First-principles data

harmonic transition-state theory on optB88-vdW//rev-vdW-DF2 run on the reaction Rh(CH2CHCHCH2)(Cp)* → Rh(CH2CHCCH2)(Cp)* + H* on Rh(111) precovered with 1.9 (Cp) per nm², 1.57 nm² cell (remark: the same calculation in rev-vdW-DF2 missed its lab check on clean surfaces' barriers; DFT didn't follow the whole path; may be too fast, as any rise to the separated fragments isn't counted) finished: log10 of the reaction probability per collision from the gas (300 °C, if the layer doesn't block it) = 0.0
harmonic transition-state theory on rev-vdW-DF2 run on the reaction CH3OH* → CH2OH* + H* on Ru(10-15) precovered with 1.8 acac per nm², 1.69 nm² cell, acac: acetylacetonate (remark: this method missed its lab check on clean surfaces' barriers; any barrier to entering the layer is left out) finished: log10 of the reaction probability per collision from the gas (300 °C, if the layer doesn't block it) = 0.0
harmonic transition-state theory on optB88-vdW//rev-vdW-DF2 run on CH3CH2I(a) → CH2CH2I(a) + H(a) on the Mo(110) surface with a preadsorbed fluorine density of 10.7 atoms/nm², 1.12 nm² of surface per periodic cell (remark: the same calculation in rev-vdW-DF2 missed its lab check on clean surfaces' barriers; the layer has a lower arrangement that the search missed; the barrier may be too high, as the path starts above the reactants' lowest state; the layer rearranges into a higher form than its reference, and a lower one may exist; any barrier to entering the layer is left out) finished: log10 of the reaction probability per collision from the gas (300 °C, if the layer doesn't block it) = -3.6